Simulation summary

formula  system  theory  remark  result
bare W(110) slab  reaction SiH2(NEt2)2 → SiH(NEt2)2* + H* (SiH2(NEt2)2 = bis(diethylamino)silane) at a full inhibitor layer of aniline (bound by aniline → C6H6N* + ½ H2; 2.7 per nm²), less one molecule per cell,, 1.48 nm² cell  optB88-vdW//r2SCAN+rVV10  not checked against measurements  energy change of reaction from isolated reactants to adsorbed products -2.12 eV
amorphous HfO₂ with 6.7 OH/nm²  reaction [C4H9S]* + Y(MeCp)3 → MeCp* + [C4H9S]Y(MeCp)2 (Y(MeCp)3 = tris(methylcyclopentadienyl)yttrium) at a full inhibitor layer of butanethiol (bound by BuSH + OH* → C4H9S* + H2O; 3.3 per nm²), less one molecule per cell,, 1.19 nm² cell  optB88-vdW//r2SCAN+rVV10  not checked against measurements; one patch of a glass that a learned potential made; the separated products may be too high  E(separated products) − E(separated reactants) 1.80 eV
amorphous SiO₂ with 4.1 OH/nm²  reaction RuCpEt(CO)2 → Ru(C5H5)Et(CO)* + CO (RuCpEt(CO)2 = dicarbonyl(cyclopentadienyl)(ethyl)ruthenium) at a full inhibitor layer of bis(dimethylamino)dimethylsilane (bound by SiMe2(NMe2)2 + H* → SiC4H12N* + C2H7N; 2.1 per nm²), 1.45 nm² cell, gas at 10 Pa  transition-state theory on HSE06-D3(BJ)//r2SCAN+rVV10  not checked against measurements; from a constrained structure, not a true saddle; one patch of a glass that a learned potential made; the slab has a lower form; with estimated vibrations  decadic logarithm of the rate coefficient in s⁻¹ for reaction out of the adsorbed state at 250 °C -14.1
TiN(111), with a full layer of O in the places of the next N, and H on one O in three, carrying the product of O-H* + MoCp2H2 → O-MoH(C5H5)2* + H2  reaction MoH(C5H5)2* + H2 → MoH2(C5H5)* + CpH, 0.93 nm² cell  r2SCAN+rVV10  not checked against measurements; from a constrained structure, not a true saddle; the precursor's own reaction is doubtful; the reference surface relaxed to a lower form  transition-state energy relative to the adsorbed state 1.26 eV; ΔETS (vs. separated reactants) 1.14 eV
β-Si3N4(0001) with 6.0 OH and 6.0 NH per nm², carrying the product of O-H* + Ru(EtCp)(NC4H4) → O-Ru(EtCp)* + pyrrole  reaction Ru(EtCp)* + H2 → RuH* + EtCpH, 1.50 nm² cell  r2SCAN+rVV10  not checked against measurements; a spin crossing wasn't calculated; the saddle may be that of another motion; the slab has a lower form  transition-state energy relative to the adsorbed state 4.21 eV; ΔETS (vs. separated reactants) 3.59 eV
bare Cu(111) slab  reaction [C6H13S]* + Ru(tmm)(CO)3 → [C6H13S]Ru(tmm)(CO)2* + CO (Ru(tmm)(CO)3 = tricarbonyl(trimethylenemethane)ruthenium) at a full inhibitor layer of hexanethiol (bound by HexSH → C6H13S* + ½ H2; 6.1 per nm²), less one molecule per cell,, 1.48 nm² cell, gas at 10 Pa  transition-state theory on r2SCAN+rVV10  not checked against measurements; a structure isn't fully relaxed; from a constrained structure, not a true saddle; the final products' energy is unknown; with estimated vibrations  log₁₀ of the net reaction rate per surface site (s⁻¹) at 150 °C, side reactions ignored -34.6; log₁₀ of the net reaction rate per surface site (s⁻¹) at 250 °C, side reactions ignored -28.2; log₁₀ of the net reaction rate per surface site (s⁻¹) at 350 °C, side reactions ignored -23.8
bare Ru(0001) slab  reaction RuO4 → RuO3* + O* at a full inhibitor layer of butanoic acid (bound by nPrCOOH → C4H7O2* + ½ H2; 6.3 per nm²), less one molecule per cell,, 1.57 nm² cell  r2SCAN+rVV10  the inhibitors move aside, over an unknown barrier  q_Bader of the reacting O atom at the transition state -0.89 e
amorphous Al₂O₃ with 7.2 OH/nm²  reaction O-[C5H10F3Si]* + MoCl5 → O-MoCl4* + [C5H10F3Si]Cl at a full inhibitor layer of (dimethylamino)dimethyl(3,3,3-trifluoropropyl)silane (bound by SiMe2(C2H4CF3)(NMe2) + H* → SiC5H10F3* + C2H7N; 1.8 per nm²), 1.11 nm² cell, gas at 10 Pa  transition-state theory on r2SCAN+rVV10  not checked against measurements; a higher saddle may lie on the way; an unconfirmed saddle; one patch of a glass that a learned potential made; other bonds change too; the slab has a lower form; with estimated vibrations  log₁₀ of the net reaction rate per surface site (s⁻¹) at 250 °C, side reactions ignored -7.2; log₁₀ of the net reaction rate per surface site (s⁻¹) at 400 °C, side reactions ignored -6.1; log₁₀ of the net reaction rate per surface site (s⁻¹) at 550 °C, side reactions ignored -5.5